Computed values

Hf2SrN3 (C2/m, No. 12), nitrogen-site chlorine (ClN) (4-fold site), 1 of 15 replaced; SG4 (remark: doubtful: it includes the strain energy of another functional's geometry); substitution energy 3.18 eV
ZnAgAuPt (P4mm, No. 99), platinum-site nickel (NiPt), 1 of 8 replaced; r2SCAN+rVV10; substitution energy 0.82 eV
SnKFI2 (P21/m, No. 11), iodine-site tellurium (TeI) (5-fold site), 1 of 12 replaced; HSE06+D3(BJ) (remark: doubtful: it includes the strain energy of another functional's geometry); substitution energy 2.18 eV
Ga2Ta3Zr (Fmm2, No. 42), tantalum-site tin (SnTa) (next to 4 Ga, 8 Ta and 3 Zr), 1 of 18 replaced; HSE06; substitution energy 1.05 eV
ordered CdS0.6Te0.4 (Cm, No. 8), tellurium-site bromine (BrTe), 1 of 6 replaced; r2SCAN+rVV10 (remark: doubtful: it includes the strain energy of another functional's geometry); substitution energy 0.18 eV
In4Cu2AuNi5 (P3m1, No. 156), copper-site silver (AgCu) (next to 3 Au, 5 In and 6 Ni), 1 of 6 replaced; r2SCAN+rVV10; substitution energy 0.22 eV
quadruple perovskite Cu3Cr4YO12, chromium-site tungsten (WCr), 1 of 8 replaced; optPBE-vdW (remark: doubtful: it includes the strain energy of another functional's geometry); substitution energy -1.13 eV
ThSi2-type YSi2 (I41/amd), V substituting for Y, 1 in 10; r²SCAN (remark: doubtful: it includes the strain energy of another functional's geometry); substitution energy 3.24 eV
Ag3AuSe2 (I4132), Bi substituting for Se, 1 in 8; optB88-vdW (remark: doubtful: it includes the strain energy of another functional's geometry); substitution energy 0.88 eV
tetragonal dichromium boride, boron-site sulfur (SB), 1 of 8 replaced; PBEsol; substitution energy 0.84 eV
ordered In0.75Ga0.25Se (R3m, No. 160), selenium-site tellurium (TeSe) (site 3 of 4), 1 of 16 replaced; SOGGA11 (remark: doubtful: it includes the strain energy of another functional's geometry); substitution energy 0.13 eV
Mn3SnN (Pm-3m), S substituting for N, 1 in 7; PBEsol; substitution energy 1.85 eV
Ni6GeTe2 (I4mm, No. 107), tellurium-site selenium (SeTe) (8-fold site), 1 of 8 replaced; PET-MAD-S 1.6 (machine-learned potential); substitution energy -0.06 eV
Cu2CoCrO4 (C2/m), V substituting for Cr, 1 in 4; HSE06; substitution energy -0.86 eV
SnNi5Ge (P4/mmm, No. 123), germanium-site arsenic (AsGe), 1 of 4 replaced; optB88-vdW (remark: doubtful: it includes the strain energy of another functional's geometry); substitution energy -0.04 eV
Co3Si (P63/mmc, No. 194), cobalt-site magnesium (MgCo), 1 of 18 replaced; LDA (remark: doubtful: it includes the strain energy of another functional's geometry); substitution energy 1.09 eV
H2Cu3O2F4 (P21/c, No. 14), oxygen-site chlorine (ClO), 1 of 8 replaced; r2SCAN+rVV10 (remark: not the ground state; doubtful: it includes the strain energy of another functional's geometry); substitution energy 2.04 eV
magnesium aluminum oxide spinel, magnesium-site cobalt (CoMg), 1 of 8 replaced; r²SCAN; substitution energy 3.71 eV
CdHg3Zn4Te8 (Pmm2), Al substituting for Hg (site 2 of 2), 1 in 6; OFR2 (remark: doubtful: it includes the strain energy of another functional's geometry); substitution energy 0.13 eV
rutile-like cobalt(II) dicyanamide, cobalt-site aluminum (AlCo), 1 of 4 replaced; PET-OMat-S (machine-learned potential); substitution energy -3.62 eV
Zr2Pt2Se7Te (P3m1), Ta substituting for Zr (site 1 of 2), 1 in 6; LDA (remark: doubtful: it includes the strain energy of another functional's geometry); substitution energy 2.28 eV
L21 AlFeCo2, iron-site lithium (LiFe), 1 of 8 replaced; HSE06 (remark: doubtful); substitution energy 1.71 eV
Zr5C4N (C2/m, No. 12), carbon-site germanium (GeC) (site 2 of 2), 1 of 12 replaced; LDA (remark: doubtful: it includes the strain energy of another functional's geometry); substitution energy 2.41 eV
AlWO4 (C2/m, No. 12), tungsten-site rhenium (ReW), 1 of 6 replaced; r2SCAN+D3(BJ)-ATM (remark: doubtful: it includes the strain energy of another functional's geometry); substitution energy 1.90 eV
L12 FeNi3 (Pm-3m, No. 221), nickel-site cadmium (CdNi), 1 of 24 replaced; AM05 (remark: doubtful: it includes the strain energy of another functional's geometry); substitution energy 1.38 eV
NbS (niobium monosulfide) (P-3m1, No. 164), niobium-site cadmium (CdNb), 1 of 18 replaced; r²SCAN; substitution energy 1.91 eV
BaMgGa (P4/nmm), Sn substituting for Ga, 1 in 8; LDA (remark: doubtful: it includes the strain energy of another functional's geometry); substitution energy -0.82 eV
Al9Pd13 (P-3m1, No. 164), aluminum-site zinc (ZnAl) (site 1 of 3), 1 of 18 replaced; PBEsol (remark: doubtful); substitution energy 0.72 eV
ZnBeSe2 (P-4m2, No. 115), selenium-site chlorine (ClSe), 1 of 16 replaced; r2SCAN+rVV10; substitution energy 1.99 eV
AlRhHf (Pnma, No. 62), aluminum-site zinc (ZnAl), 1 of 8 replaced; PBEsol; substitution energy 0.66 eV
NiCoHfSi3 (R3m, No. 160), nickel-site platinum (PtNi), 1 of 4 replaced; HSE06; substitution energy -1.01 eV
Au2NiSc3 (P4/mmm, No. 123), gold-site cadmium (CdAu), 1 of 8 replaced; PBEsol (remark: doubtful); substitution energy 1.07 eV